| formula | symmetry | case | functional | remark | result |
|---|---|---|---|---|---|
| cubic Ba2BiO6Ta | Fm-3m | - | PBEsol | - | volume 15.7 A^3/atom |
| trigonal Ga2S3TeTl2 | P3m1 | - | LDA | - | bulk elastic modulus 32 GPa |
| Si7Ge9 | P3m1 | +2.4% uniaxial strain along [0001] | PBEsol | without LO-TO splitting | ω_max(Γ) 472 cm-1 |
| rhombohedral cadmium lead arsenide (CdPb2As2) | R-3m | - | HSE06 | - | calculated bandgap 0.00 eV |